Relaxed structures from a DFT study of the reaction O-H* + Ti(OMe)4 → O-Ti(OMe)3* + MeOH (first ligand exchange) on hydroxylated anatase TiO2(001), with 4.7 terminal OH per nm²

They can include metastable forms and reference structures, such as a clean host or a free molecule. Learned potentials proposed many of the starting structures, and made any amorphous part.

A slab (C4H24O82Ti37), relaxed in r2SCAN+rVV10 with the first 63 atoms held:
147
Lattice="11.3252 0 0 0 11.3252 0 0 0 32.5" pbc="T T F"
H 8.209 0.358 6
H 1.219 0.565 6.51
H 5.074 3.08 6.616
O 7.602 0.597 6.709
H 11.316 2.146 6.725
O 0.296 0.587 6.818
O 3.492 0.589 6.821
H 3.692 1.567 6.768
H 7.426 2.144 6.76
O 11.254 3.138 6.787
O 4.137 3.077 6.883
O 7.269 3.125 6.881
O 0.017 5.879 7.621
O 3.733 5.895 7.627
O 7.56 5.909 7.598
O 11.28 9.149 7.622
O 3.805 9.166 7.598
O 7.571 9.197 7.658
Ti 11.31 4.165 8.206
Ti 3.755 10.856 8.22
Ti 7.536 10.867 8.233
Ti 3.772 4.221 8.28
Ti 7.527 4.213 8.252
Ti 11.322 10.812 8.269
Ti -0.001 7.499 8.414
Ti 3.772 7.538 8.405
Ti 7.549 7.511 8.417
O 5.666 11.151 8.643
O 1.909 3.917 8.657
O 9.411 4.004 8.693
O 9.453 11.131 8.65
O 5.644 4.198 8.778
O 5.663 7.532 8.775
O 9.434 7.519 8.785
O 1.884 7.566 8.78
O 1.871 10.9 8.752
O 3.765 3.738 10.233
O 7.541 3.722 10.218
O 11.323 3.737 10.187
O 7.551 11.246 10.197
O 11.315 11.25 10.237
O 3.781 11.277 10.204
O 3.774 7.502 10.328
O 7.546 7.479 10.333
O 11.324 7.494 10.337
Ti 1.874 3.714 10.639
Ti 9.431 3.734 10.633
Ti 5.655 11.305 10.639
Ti 9.438 11.298 10.65
Ti 5.659 3.75 10.664
Ti 1.887 7.501 10.727
Ti 5.658 7.518 10.728
Ti 9.437 7.509 10.728
Ti 1.89 11.271 10.658
O 1.876 1.839 11.058
O 5.665 1.846 11.06
O 9.434 1.844 11.06
O 1.883 5.615 11.093
O 5.657 5.631 11.125
O 9.435 5.617 11.103
O 1.894 9.389 11.119
O 5.66 9.404 11.093
O 9.427 9.398 11.096
O 5.661 11.283 12.606
O 1.913 3.73 12.66
O 5.676 3.727 12.695
O 9.376 3.735 12.66
O 1.895 7.502 12.689
O 5.649 7.527 12.698
O 9.41 7.506 12.682
O 1.867 11.288 12.655
O 9.457 11.295 12.651
Ti 5.658 9.414 13.034
Ti 9.475 9.415 13.041
Ti 5.664 1.826 13.076
Ti 1.878 1.853 13.094
Ti 9.458 1.874 13.088
Ti 1.904 5.598 13.099
Ti 5.651 5.592 13.11
Ti 9.381 5.605 13.089
Ti 1.836 9.408 13.054
O 7.554 9.431 13.435
O 11.318 9.368 13.442
O 3.761 9.451 13.443
O 3.793 1.827 13.502
O 7.561 1.785 13.507
O 11.317 1.889 13.467
O 11.299 5.601 13.487
O 3.778 5.653 13.527
O 7.515 5.664 13.556
O 5.68 1.456 14.988
O 1.922 1.709 15.026
O 9.451 9.299 15.003
O 1.86 9.382 15.027
O 5.661 9.447 15
O 9.411 1.864 15.11
O 9.409 5.742 15.057
O 1.895 5.784 15.052
O 5.625 5.751 15.115
Ti 3.759 9.442 15.331
Ti 7.557 9.4 15.33
Ti 11.274 5.69 15.414
Ti 3.789 1.433 15.477
Ti 7.567 1.416 15.457
Ti 0.008 1.694 15.519
Ti 3.761 6.07 15.511
Ti 11.31 9.443 15.463
Ti 7.515 6.045 15.558
O 0.161 3.79 15.698
O 11.263 11.228 15.67
O 0.066 7.51 15.992
O 3.767 7.75 16.077
O 7.529 7.75 16.13
O 3.719 11.066 16.146
O 7.661 11.06 16.097
H 0.644 3.686 16.535
O 4.007 2.534 16.862
O 7.183 2.535 16.886
H 3.828 3.499 17.023
O 7.577 5.088 17.047
H 6.232 2.536 17.098
H 7.5 4.094 17.066
O 3.641 5.094 17.091
O 0.359 1.951 17.341
O 11.029 5.614 17.462
O 11.204 9.376 17.502
H 0.788 1.212 17.781
H 9.893 3.92 17.779
H 3.041 5.468 17.752
Ti 0.07 7.462 17.927
H 10.319 11.177 17.982
C 10.52 4.61 18.341
C 10.912 10.392 18.449
H 2.683 9.201 18.478
O 1.735 7.363 18.611
H 0.023 4.054 18.784
H 8.275 6.809 18.81
H 8.419 8.575 18.83
H 0.521 10.814 18.835
H 3.717 7.818 18.874
C 2.733 8.263 19.041
H 9.934 5.087 19.125
O 10.164 7.541 19.238
C 8.758 7.652 19.313
H 10.366 9.959 19.29
H 2.611 8.478 20.107
H 8.458 7.671 20.363

A slab (C4H24O82Ti37), relaxed in r2SCAN+rVV10 with the first 63 atoms held:
147
Lattice="11.3252 0 0 0 11.3252 0 0 0 32.5" pbc="T T F"
H 8.209 0.358 6
H 1.219 0.565 6.51
H 5.074 3.08 6.616
O 7.602 0.597 6.709
H 11.316 2.146 6.725
O 0.296 0.587 6.818
O 3.492 0.589 6.821
H 3.692 1.567 6.768
H 7.426 2.144 6.76
O 11.254 3.138 6.787
O 4.137 3.077 6.883
O 7.269 3.125 6.881
O 0.017 5.879 7.621
O 3.733 5.895 7.627
O 7.56 5.909 7.598
O 11.28 9.149 7.622
O 3.805 9.166 7.598
O 7.571 9.197 7.658
Ti 11.31 4.165 8.206
Ti 3.755 10.856 8.22
Ti 7.536 10.867 8.233
Ti 3.772 4.221 8.28
Ti 7.527 4.213 8.252
Ti 11.322 10.812 8.269
Ti -0.001 7.499 8.414
Ti 3.772 7.538 8.405
Ti 7.549 7.511 8.417
O 5.666 11.151 8.643
O 1.909 3.917 8.657
O 9.411 4.004 8.693
O 9.453 11.131 8.65
O 5.644 4.198 8.778
O 5.663 7.532 8.775
O 9.434 7.519 8.785
O 1.884 7.566 8.78
O 1.871 10.9 8.752
O 3.765 3.738 10.233
O 7.541 3.722 10.218
O 11.323 3.737 10.187
O 7.551 11.246 10.197
O 11.315 11.25 10.237
O 3.781 11.277 10.204
O 3.774 7.502 10.328
O 7.546 7.479 10.333
O 11.324 7.494 10.337
Ti 1.874 3.714 10.639
Ti 9.431 3.734 10.633
Ti 5.655 11.305 10.639
Ti 9.438 11.298 10.65
Ti 5.659 3.75 10.664
Ti 1.887 7.501 10.727
Ti 5.658 7.518 10.728
Ti 9.437 7.509 10.728
Ti 1.89 11.271 10.658
O 1.876 1.839 11.058
O 5.665 1.846 11.06
O 9.434 1.844 11.06
O 1.883 5.615 11.093
O 5.657 5.631 11.125
O 9.435 5.617 11.103
O 1.894 9.389 11.119
O 5.66 9.404 11.093
O 9.427 9.398 11.096
O 5.655 11.285 12.611
O 1.908 3.732 12.659
O 5.672 3.73 12.698
O 9.394 3.736 12.66
O 1.885 7.495 12.692
O 5.651 7.53 12.687
O 9.418 7.501 12.682
O 1.86 11.285 12.657
O 9.461 11.296 12.651
Ti 5.649 9.418 13.033
Ti 9.474 9.416 13.037
Ti 1.878 1.849 13.095
Ti 5.659 1.833 13.081
Ti 9.464 1.873 13.089
Ti 1.893 5.593 13.1
Ti 5.66 5.604 13.1
Ti 9.404 5.604 13.094
Ti 1.823 9.405 13.058
O 3.752 9.435 13.442
O 7.546 9.428 13.425
O 11.312 9.359 13.441
O 3.791 1.818 13.501
O 7.563 1.783 13.505
O 11.318 1.897 13.468
O 11.313 5.611 13.532
O 3.768 5.654 13.517
O 7.533 5.652 13.539
O 5.679 1.505 15.004
O 1.92 1.719 15.025
O 9.439 9.296 14.985
O 1.847 9.361 15.032
O 5.657 9.431 14.996
O 9.415 1.863 15.111
O 1.915 5.737 15.107
O 9.408 5.727 15.073
O 5.641 5.873 15.052
Ti 3.746 9.42 15.33
Ti 7.547 9.396 15.317
Ti 3.783 1.412 15.486
Ti 7.575 1.415 15.452
Ti 0.017 1.696 15.526
Ti 11.276 5.696 15.479
Ti 3.752 6.079 15.478
Ti 7.519 6.057 15.527
Ti 11.29 9.438 15.476
O 11.285 11.227 15.633
O 0.157 3.792 15.757
O 0.071 7.511 16.061
O 7.554 7.749 16.13
O 3.77 7.751 16.1
O 3.721 11.048 16.137
O 7.651 11.059 16.079
H 0.604 3.673 16.612
O 3.937 2.452 16.921
O 7.236 2.5 16.929
H 3.846 3.442 16.99
H 7.43 4.071 17.029
O 3.962 5.035 17.013
O 7.417 5.071 17.011
H 6.307 2.418 17.203
O 0.338 1.911 17.356
H 4.863 5.122 17.361
O 10.902 5.623 17.482
O 10.908 9.42 17.453
H 9.847 3.864 17.73
H 0.755 1.172 17.808
H 10.089 11.285 17.774
Ti 11.016 7.517 17.983
C 10.379 4.601 18.33
C 10.454 10.431 18.342
H 2.767 8.636 18.575
H 2.971 6.874 18.668
H 7.713 6.713 18.761
H 7.751 8.483 18.849
H 11.199 4.108 18.856
O 9.575 7.546 19.033
H 9.654 10.033 18.967
H 11.276 10.741 18.994
H 9.694 5.049 19.05
O 1.077 7.572 19.1
C 2.476 7.735 19.124
C 8.188 7.565 19.253
H 2.799 7.832 20.164
H 8.001 7.524 20.33

A slab (C4H24O82Ti37), relaxed in r2SCAN+rVV10 with the first 63 atoms held:
147
Lattice="11.3252 0 0 0 11.3252 0 0 0 32.5" pbc="T T F"
H 8.209 0.358 6
H 1.219 0.565 6.51
H 5.074 3.08 6.616
O 7.602 0.597 6.709
H 11.316 2.146 6.725
O 0.296 0.587 6.818
O 3.492 0.589 6.821
H 3.692 1.567 6.768
H 7.426 2.144 6.76
O 11.254 3.138 6.787
O 4.137 3.077 6.883
O 7.269 3.125 6.881
O 0.017 5.879 7.621
O 3.733 5.895 7.627
O 7.56 5.909 7.598
O 11.28 9.149 7.622
O 3.805 9.166 7.598
O 7.571 9.197 7.658
Ti 11.31 4.165 8.206
Ti 3.755 10.856 8.22
Ti 7.536 10.867 8.233
Ti 3.772 4.221 8.28
Ti 7.527 4.213 8.252
Ti 11.322 10.812 8.269
Ti -0.001 7.499 8.414
Ti 3.772 7.538 8.405
Ti 7.549 7.511 8.417
O 5.666 11.151 8.643
O 1.909 3.917 8.657
O 9.411 4.004 8.693
O 9.453 11.131 8.65
O 5.644 4.198 8.778
O 5.663 7.532 8.775
O 9.434 7.519 8.785
O 1.884 7.566 8.78
O 1.871 10.9 8.752
O 3.765 3.738 10.233
O 7.541 3.722 10.218
O 11.323 3.737 10.187
O 7.551 11.246 10.197
O 11.315 11.25 10.237
O 3.781 11.277 10.204
O 3.774 7.502 10.328
O 7.546 7.479 10.333
O 11.324 7.494 10.337
Ti 1.874 3.714 10.639
Ti 9.431 3.734 10.633
Ti 5.655 11.305 10.639
Ti 9.438 11.298 10.65
Ti 5.659 3.75 10.664
Ti 1.887 7.501 10.727
Ti 5.658 7.518 10.728
Ti 9.437 7.509 10.728
Ti 1.89 11.271 10.658
O 1.876 1.839 11.058
O 5.665 1.846 11.06
O 9.434 1.844 11.06
O 1.883 5.615 11.093
O 5.657 5.631 11.125
O 9.435 5.617 11.103
O 1.894 9.389 11.119
O 5.66 9.404 11.093
O 9.427 9.398 11.096
O 5.663 11.283 12.606
O 1.911 3.729 12.661
O 5.675 3.727 12.694
O 9.374 3.733 12.661
O 1.897 7.503 12.689
O 5.649 7.528 12.698
O 9.411 7.507 12.682
O 1.87 11.287 12.653
O 9.459 11.294 12.651
Ti 5.664 9.414 13.036
Ti 9.482 9.414 13.044
Ti 5.664 1.826 13.077
Ti 1.877 1.852 13.095
Ti 9.458 1.872 13.089
Ti 1.905 5.598 13.1
Ti 5.647 5.592 13.11
Ti 9.372 5.604 13.086
Ti 1.843 9.408 13.053
O 7.56 9.432 13.438
O 11.324 9.369 13.447
O 3.766 9.451 13.444
O 3.793 1.827 13.504
O 7.562 1.784 13.508
O 11.317 1.884 13.47
O 11.294 5.599 13.479
O 3.776 5.651 13.527
O 7.509 5.666 13.554
O 5.68 1.464 14.991
O 1.919 1.698 15.027
O 1.891 5.79 15.048
O 9.46 9.301 15.011
O 1.867 9.388 15.023
O 5.667 9.448 15
O 9.413 1.863 15.11
O 9.401 5.74 15.05
O 5.621 5.759 15.116
Ti 3.766 9.447 15.333
Ti 7.564 9.404 15.331
Ti 11.265 5.681 15.397
Ti 3.788 1.437 15.479
Ti 7.568 1.418 15.458
Ti 0.007 1.686 15.522
Ti 3.757 6.077 15.516
Ti 0 9.437 15.469
Ti 7.51 6.05 15.559
O 0.162 3.788 15.686
O 11.257 11.221 15.697
O 0.065 7.5 15.985
O 3.766 7.759 16.085
O 7.531 7.754 16.133
O 3.725 11.07 16.148
O 7.66 11.064 16.099
H 0.633 3.686 16.53
O 3.994 2.544 16.861
O 7.19 2.541 16.887
H 3.804 3.506 17.028
H 6.239 2.547 17.098
H 7.506 4.104 17.07
O 3.619 5.108 17.093
O 7.575 5.098 17.051
O 0.355 1.974 17.342
O 10.973 5.608 17.442
O 0.024 9.349 17.513
H 3.021 5.525 17.734
H 0.801 1.252 17.793
H 9.911 3.87 17.763
Ti 0.126 7.421 17.914
H 10.528 11.146 18.106
C 10.461 4.617 18.332
C 11.195 10.371 18.483
O 1.798 7.147 18.56
H 3.263 8.588 18.724
H 0.85 10.804 18.713
H 8.326 6.997 18.81
H 11.287 4.131 18.855
H 8.603 8.746 18.919
H 9.795 5.094 19.051
O 10.266 7.565 19.257
C 8.873 7.776 19.35
C 2.662 7.93 19.359
H 10.787 9.943 19.401
H 3.331 7.27 19.915
H 2.097 8.535 20.076
H 8.582 7.763 20.403

A slab (C4H24O82Ti37), relaxed in r2SCAN+rVV10 with the first 63 atoms held:
147
Lattice="11.3252 0 0 0 11.3252 0 0 0 32.5" pbc="T T F"
H 8.209 0.358 6
H 1.219 0.565 6.51
H 5.074 3.08 6.616
O 7.602 0.597 6.709
H 11.316 2.146 6.725
O 0.296 0.587 6.818
O 3.492 0.589 6.821
H 3.692 1.567 6.768
H 7.426 2.144 6.76
O 11.254 3.138 6.788
O 4.137 3.077 6.883
O 7.269 3.125 6.881
O 0.017 5.879 7.621
O 3.733 5.895 7.627
O 7.56 5.909 7.598
O 11.28 9.149 7.622
O 3.805 9.166 7.598
O 7.571 9.197 7.658
Ti 11.31 4.165 8.206
Ti 3.755 10.856 8.22
Ti 7.536 10.867 8.233
Ti 3.772 4.221 8.28
Ti 7.527 4.213 8.252
Ti 11.322 10.812 8.269
Ti -0.001 7.499 8.414
Ti 3.772 7.538 8.405
Ti 7.549 7.511 8.417
O 9.453 11.131 8.65
O 5.666 11.151 8.643
O 1.91 3.917 8.657
O 9.411 4.004 8.693
O 5.644 4.198 8.778
O 5.663 7.532 8.775
O 9.434 7.519 8.785
O 1.884 7.566 8.78
O 1.871 10.9 8.752
O 3.765 3.738 10.233
O 7.541 3.722 10.218
O 11.323 3.737 10.187
O 7.551 11.246 10.197
O 11.315 11.25 10.237
O 3.781 11.277 10.204
O 3.774 7.502 10.328
O 7.546 7.479 10.333
O 11.324 7.494 10.337
Ti 1.874 3.714 10.639
Ti 9.431 3.734 10.633
Ti 5.655 11.305 10.639
Ti 9.438 11.298 10.65
Ti 5.659 3.75 10.664
Ti 1.887 7.501 10.727
Ti 5.658 7.518 10.728
Ti 9.437 7.51 10.728
Ti 1.89 11.271 10.658
O 1.876 1.839 11.058
O 5.665 1.846 11.06
O 9.434 1.844 11.06
O 1.883 5.615 11.093
O 5.657 5.632 11.125
O 9.435 5.617 11.103
O 1.894 9.389 11.119
O 5.66 9.404 11.093
O 9.427 9.398 11.096
O 5.661 11.282 12.606
O 1.915 3.731 12.659
O 5.679 3.727 12.695
O 9.378 3.735 12.66
O 1.897 7.502 12.689
O 5.649 7.527 12.698
O 9.411 7.506 12.682
O 1.866 11.288 12.655
O 9.457 11.295 12.651
Ti 5.657 9.414 13.034
Ti 9.473 9.416 13.04
Ti 5.664 1.826 13.076
Ti 1.878 1.853 13.095
Ti 9.459 1.875 13.088
Ti 1.905 5.598 13.1
Ti 5.655 5.592 13.111
Ti 9.388 5.606 13.091
Ti 1.834 9.408 13.054
O 7.551 9.431 13.435
O 11.317 9.366 13.439
O 3.759 9.451 13.444
O 3.795 1.826 13.501
O 7.563 1.785 13.506
O 11.318 1.892 13.465
O 11.303 5.601 13.491
O 3.78 5.652 13.528
O 7.519 5.663 13.558
O 5.681 1.454 14.987
O 1.924 1.716 15.025
O 9.448 9.299 14.999
O 1.858 9.381 15.029
O 5.659 9.444 15.001
O 9.412 1.867 15.11
O 9.415 5.744 15.061
O 1.897 5.783 15.054
O 5.628 5.756 15.113
Ti 3.755 9.441 15.331
Ti 7.553 9.398 15.33
Ti 11.28 5.695 15.423
Ti 3.79 1.432 15.476
Ti 7.568 1.415 15.456
Ti 0.009 1.698 15.519
Ti 3.763 6.069 15.511
Ti 11.304 9.445 15.459
Ti 7.519 6.044 15.557
O 0.163 3.79 15.71
O 11.266 11.23 15.653
O 0.07 7.515 15.995
O 3.766 7.747 16.079
O 7.534 7.749 16.133
O 3.718 11.065 16.144
O 7.662 11.059 16.095
H 0.658 3.689 16.539
O 4.012 2.529 16.863
O 7.182 2.53 16.888
H 3.836 3.496 17.025
O 7.579 5.079 17.04
H 6.231 2.529 17.1
H 7.498 4.084 17.059
O 3.652 5.088 17.09
O 0.36 1.931 17.343
O 11.05 5.622 17.47
O 11.13 9.39 17.491
H 0.775 1.18 17.775
H 9.879 3.958 17.815
H 3.082 5.468 17.772
Ti 0.036 7.486 17.932
H 10.207 11.189 17.904
C 10.567 4.608 18.352
H 2.589 9.312 18.438
C 10.753 10.399 18.417
O 1.691 7.455 18.643
H 0.077 4.01 18.72
H 8.272 6.692 18.796
H 3.67 7.962 18.823
H 8.294 8.459 18.928
H 0.323 10.818 18.891
C 2.682 8.386 19.017
H 10.054 5.079 19.19
O 10.116 7.53 19.229
H 10.132 9.96 19.199
C 8.709 7.534 19.342
H 2.593 8.62 20.081
H 8.437 7.465 20.398

A slab (C3H20O81Ti37), relaxed in r2SCAN+rVV10 with the first 63 atoms held:
141
Lattice="11.3252 0 0 0 11.3252 0 0 0 32.5" pbc="T T F"
H 8.209 0.358 6
H 1.219 0.565 6.51
H 5.074 3.08 6.616
O 7.602 0.597 6.709
H 11.316 2.146 6.725
O 0.296 0.587 6.818
O 3.492 0.589 6.821
H 3.692 1.567 6.768
H 7.426 2.144 6.76
O 11.254 3.138 6.787
O 4.137 3.077 6.883
O 7.269 3.125 6.881
O 0.017 5.879 7.621
O 3.733 5.895 7.627
O 7.56 5.909 7.598
O 11.28 9.149 7.622
O 3.805 9.166 7.598
O 7.571 9.197 7.658
Ti 11.31 4.165 8.206
Ti 3.755 10.856 8.22
Ti 7.536 10.867 8.233
Ti 3.772 4.221 8.28
Ti 7.527 4.213 8.252
Ti 11.322 10.812 8.269
Ti -0.001 7.499 8.414
Ti 3.772 7.538 8.405
Ti 7.549 7.511 8.417
O 5.666 11.151 8.643
O 1.909 3.917 8.657
O 9.411 4.004 8.693
O 9.453 11.131 8.65
O 5.644 4.198 8.778
O 5.663 7.532 8.775
O 9.434 7.519 8.785
O 1.884 7.566 8.78
O 1.871 10.9 8.752
O 3.765 3.738 10.233
O 7.541 3.722 10.218
O 11.323 3.737 10.187
O 7.551 11.246 10.197
O 11.315 11.25 10.237
O 3.781 11.277 10.204
O 3.774 7.502 10.328
O 7.546 7.479 10.333
O 11.324 7.494 10.337
Ti 1.874 3.714 10.639
Ti 9.431 3.734 10.633
Ti 5.655 11.305 10.639
Ti 9.438 11.298 10.65
Ti 5.659 3.75 10.664
Ti 1.887 7.501 10.727
Ti 5.658 7.518 10.728
Ti 9.437 7.509 10.728
Ti 1.89 11.271 10.658
O 1.876 1.839 11.058
O 5.665 1.846 11.06
O 9.434 1.844 11.06
O 1.883 5.615 11.093
O 5.657 5.631 11.125
O 9.435 5.617 11.103
O 1.894 9.389 11.119
O 5.66 9.404 11.093
O 9.427 9.398 11.096
O 5.651 11.285 12.605
O 9.442 11.3 12.641
O 1.883 3.721 12.667
O 5.66 3.722 12.698
O 9.424 3.726 12.673
O 1.907 7.5 12.691
O 5.659 7.52 12.693
O 9.402 7.51 12.682
O 1.894 11.297 12.654
Ti 1.899 9.417 13.032
Ti 5.661 9.41 13.025
Ti 9.427 9.423 13.021
Ti 5.657 1.829 13.079
Ti 1.886 1.863 13.114
Ti 9.447 1.877 13.103
Ti 1.874 5.605 13.117
Ti 5.655 5.595 13.121
Ti 9.421 5.611 13.111
O -0.001 9.363 13.377
O 3.782 9.413 13.429
O 7.541 9.42 13.422
O 3.773 1.827 13.535
O 7.562 1.8 13.508
O 11.323 1.813 13.542
O 3.77 5.631 13.546
O 11.312 5.615 13.513
O 7.526 5.624 13.562
O 5.68 1.432 14.973
O 9.423 5.837 15.05
O 5.663 9.445 14.991
O 9.432 9.417 14.965
O 1.892 9.466 14.975
O 1.905 1.745 15.105
O 9.413 1.796 15.117
O 1.883 5.798 15.081
O 5.637 5.822 15.104
Ti 0.001 9.352 15.268
Ti 3.773 9.421 15.345
Ti 7.55 9.405 15.339
Ti 3.8 1.406 15.512
Ti 7.558 1.396 15.467
Ti 0.016 1.57 15.536
Ti 11.289 5.803 15.518
Ti 3.761 6.065 15.51
Ti 7.539 6.061 15.544
O 0.036 7.677 15.868
O 11.299 11.167 15.897
O 0.036 3.896 15.979
O 3.74 7.763 16.105
O 7.556 7.773 16.137
O 7.617 11.056 16.13
O 3.744 11.052 16.163
O 4.137 2.457 16.919
O 7.162 2.508 16.894
H 4.045 3.458 16.931
H 7.494 4.059 17.007
O 3.715 4.976 16.98
O 7.616 5.049 16.993
H 6.208 2.487 17.105
O 0.009 1.917 17.484
H 2.902 4.821 17.519
O 10.963 5.755 17.503
Ti 0.022 3.878 17.855
H 9.591 7.205 18
H 11.14 1.19 18.079
C 10.513 6.767 18.387
O 1.714 4.075 18.522
H 11.276 7.543 18.472
O 10.199 3.709 19.222
H 2.795 2.483 19.258
H 8.43 2.655 19.274
H 8.275 4.415 19.387
H 10.325 6.323 19.367
C 2.342 3.414 19.607
C 8.883 3.559 19.691
H 3.127 4.059 20.008
H 1.619 3.201 20.401
H 8.896 3.488 20.782

A slab (C3H20O81Ti37), relaxed in r2SCAN+rVV10 with the first 63 atoms held:
141
Lattice="11.3252 0 0 0 11.3252 0 0 0 32.5" pbc="T T F"
H 8.209 0.358 6
H 1.219 0.565 6.51
H 5.074 3.08 6.616
O 7.602 0.597 6.709
H 11.316 2.146 6.725
O 0.296 0.587 6.818
O 3.492 0.589 6.821
H 3.692 1.567 6.768
H 7.426 2.144 6.76
O 11.254 3.138 6.787
O 4.137 3.077 6.883
O 7.269 3.125 6.881
O 0.017 5.879 7.621
O 3.733 5.895 7.627
O 7.56 5.909 7.598
O 11.28 9.149 7.622
O 3.805 9.166 7.598
O 7.571 9.197 7.658
Ti 11.31 4.165 8.206
Ti 3.755 10.856 8.22
Ti 7.536 10.867 8.233
Ti 3.772 4.221 8.28
Ti 7.527 4.213 8.252
Ti 11.322 10.812 8.269
Ti -0.001 7.499 8.414
Ti 3.772 7.538 8.405
Ti 7.549 7.511 8.417
O 5.666 11.151 8.643
O 1.909 3.917 8.657
O 9.411 4.004 8.693
O 9.453 11.131 8.65
O 5.644 4.198 8.778
O 5.663 7.532 8.775
O 9.434 7.519 8.785
O 1.884 7.566 8.78
O 1.871 10.9 8.752
O 3.765 3.738 10.233
O 7.541 3.722 10.218
O 11.323 3.737 10.187
O 7.551 11.246 10.197
O 11.315 11.25 10.237
O 3.781 11.277 10.204
O 3.774 7.502 10.328
O 7.546 7.479 10.333
O 11.324 7.494 10.337
Ti 1.874 3.714 10.639
Ti 9.431 3.734 10.633
Ti 5.655 11.305 10.639
Ti 9.438 11.298 10.65
Ti 5.659 3.75 10.664
Ti 1.887 7.501 10.727
Ti 5.658 7.518 10.728
Ti 9.437 7.509 10.728
Ti 1.89 11.271 10.658
O 1.876 1.839 11.058
O 5.665 1.846 11.06
O 9.434 1.844 11.06
O 1.883 5.615 11.093
O 5.657 5.631 11.125
O 9.435 5.617 11.103
O 1.894 9.389 11.119
O 5.66 9.404 11.093
O 9.427 9.398 11.096
O 5.651 11.285 12.604
O 9.441 11.3 12.641
O 1.883 3.721 12.667
O 5.659 3.722 12.698
O 9.423 3.726 12.673
O 1.906 7.501 12.691
O 5.658 7.52 12.694
O 9.401 7.51 12.682
O 1.893 11.297 12.654
Ti 1.898 9.417 13.032
Ti 5.66 9.409 13.025
Ti 9.426 9.423 13.021
Ti 5.657 1.829 13.078
Ti 1.885 1.863 13.114
Ti 9.447 1.877 13.103
Ti 1.874 5.605 13.117
Ti 5.654 5.595 13.122
Ti 9.419 5.611 13.112
O 3.781 9.414 13.429
O 7.54 9.42 13.422
O 11.324 9.363 13.378
O 3.772 1.828 13.534
O 7.561 1.801 13.507
O 11.322 1.813 13.542
O 3.769 5.631 13.546
O 11.312 5.615 13.513
O 7.525 5.624 13.562
O 5.679 1.425 14.97
O 5.662 9.445 14.991
O 9.432 9.416 14.966
O 1.892 9.465 14.975
O 1.905 1.746 15.105
O 9.412 1.794 15.117
O 1.882 5.798 15.081
O 5.635 5.819 15.105
O 9.422 5.835 15.051
Ti 0 9.352 15.269
Ti 3.772 9.421 15.345
Ti 7.549 9.405 15.339
Ti 3.8 1.405 15.509
Ti 7.557 1.395 15.466
Ti 0.015 1.57 15.536
Ti 11.289 5.802 15.518
Ti 3.76 6.065 15.511
Ti 7.538 6.06 15.544
O 0.036 7.676 15.867
O 11.299 11.167 15.897
O 0.033 3.895 15.978
O 3.741 7.763 16.104
O 7.554 7.772 16.136
O 7.617 11.055 16.132
O 3.742 11.053 16.164
O 4.144 2.463 16.911
O 7.156 2.509 16.889
H 4.045 3.462 16.926
H 7.492 4.058 17.006
O 3.708 4.977 16.983
O 7.617 5.048 16.994
H 6.2 2.49 17.094
O 0.006 1.917 17.484
H 2.895 4.822 17.521
O 10.965 5.757 17.503
Ti 0.014 3.88 17.856
H 9.595 7.224 17.953
H 11.133 1.19 18.077
C 10.491 6.768 18.377
O 1.707 4.06 18.528
H 11.263 7.529 18.506
H 2.703 2.364 19.155
O 10.185 3.704 19.216
H 8.441 2.608 19.257
H 10.251 6.316 19.342
H 8.244 4.363 19.394
C 2.352 3.32 19.552
C 8.874 3.517 19.685
H 3.215 3.888 19.907
H 1.669 3.149 20.389
H 8.891 3.432 20.775
